Computed values

Q: What does r²SCAN+SOC give for orthorhombic IrCoGe [Pnma]?
A: The μ_orb of Co (spins ∥ c) is 0.039 Bohr magnetons, the μ_orb of Ir (spins ∥ c) is -0.012 Bohr magnetons, the orbital magnetic moment of cobalt with spins along the b axis is 0.056 Bohr magnetons and the orbital magnetic moment of iridium with spins along the b axis is -0.008 Bohr magnetons.

Q: What does HSE06 hybrid DFT give for a tetragonal ZnSnAs2 (100)/cubic CuI (100) junction, coincidence cell 2 (remark: not checked against measurements)?
A: The VBO (film − the substrate) is -0.38 eV.

Task: estimate the r2SCAN meta-GGA result for orthorhombic Na2BO3H [Pnma] (evaluated at temperature T = 300 K).
Answer: grain-interior phonon thermal conductivity parallel to a at 100 nm grain size 2.8 W/(m·K), intragrain lattice thermal conductivity along b for a grain size of 100 nm 3.3 W/(m·K) and intragrain lattice thermal conductivity along c for a grain size of 100 nm 1.5 W/(m·K)

Q: What does r²SCAN+rVV10 give for Cm B4C(010) on I-42d CuPN2(101)?
A: The interfacial dipole is 0.23 eV.

Q: What does r²SCAN+rVV10 with HSE06 band edges give for the point defect Sb_{Sn} in triclinic SnI4O12 [P-1] (at the chemical potentials of the host's decomposition phases)?
A: The defect formation enthalpy with the Fermi energy at midgap is 0.50 eV.

Q: What does r2SCAN meta-GGA give for tetragonal GaCoY2C [P4/mmm]?
A: The paramagnetic Curie–Weiss temperature is -475 K.

Task: estimate the r²SCAN with HSE06 band edges result for Ni on Ca's site in Ca4NiO6 [R-3c] (site 6a at 0 0 0.25, in equilibrium with the phases into which the crystal would decompose) (remark: further charges may be stable).
Answer: defect formation energy at the valence band maximum (q = +2) -2.06 eV, defect formation energy at the valence band maximum (q = +1) -1.18 eV and defect formation energy at the valence band maximum (q = 0) 0.20 eV

Q: What does r²SCAN+rVV10 with HSE06 band edges give for a cubic PbS (110)/monoclinic Pb2O3 (10-1) junction (remark: this method missed its lab check)?
A: The CBO (film − the substrate) is 0.14 eV.

Q: What does r2SCAN meta-GGA give for tetragonal InCu2Sc2 [P4/mbm]?
A: The lowest plasmon energy ħω_pl is 13.11 eV.

Task: estimate the r²SCAN+rVV10 result for monoclinic UHo2K2S6 [C2/m] (remark: 4f levels left out).
Answer: SOC-corrected formation energy -2.073 eV per atom

Q: What does HSE06+SOC give for valence-band holes in trigonal Bi2CaO6 [P-31m] (remark: The holes are so heavy that they may hop rather than move in bands, which the calculation assumes)?
A: The S at carrier concentration 1e+18 cm⁻³ and T = 600 K is 875 μV K⁻¹, the S at carrier concentration 1e+19 cm⁻³ and T = 600 K is 677 μV K⁻¹, the S at carrier concentration 1e+20 cm⁻³ and T = 600 K is 479 μV K⁻¹ and the S at carrier concentration 1e+21 cm⁻³ and T = 600 K is 283 μV K⁻¹.

Task: estimate the r2SCAN meta-GGA result for orthorhombic FeCu3O6 [Cmmm].
Answer: paramagnetic Curie–Weiss temperature -314 K

Q: What does r²SCAN+rVV10 give for the cubic GaAs (100)/tetragonal Ga2AsP (001) [zincblende (100)] interface, coincidence cell 4?
A: The interfacial work of separation is 2.35 J m-2 and the interfacial dipole is -0.01 eV.

Q: What does r2SCAN meta-GGA give for monoclinic Ag2PF6 [C2/c]?
A: The L* value is 54, the a* (CIELAB colour) is 17, the CIE 1976 b* coordinate is 38 and the C* value in CIELAB color space is 41.

Task: estimate the r2SCAN meta-GGA result for the 197Au Mössbauer spectrum of La5Ru2Au2 [Cmce].
Answer: Au Mössbauer ΔEQ 0.54 mm/s, electric field gradient Vzz at Au 4.70 ×10²¹ V/m² and Au quadrupolar asymmetry parameter ηQ 0.68

Q: What does r²SCAN+SOC give for orthorhombic Sn2MnS4 [Imma]?
A: The μ_orb of Mn (spins ∥ c) is 0.005 Bohr magnetons and the orbital magnetic moment of manganese with spins along the b axis is 0.006 Bohr magnetons.